{"compound": "Ti3NbFe2", "space_group": "P4/mmm", "system": "(110) surface, 10.4 Å film", "method": "MGGAC", "DOS near E_F (about ±0.2 eV) [states/eV per atom]": 0.695}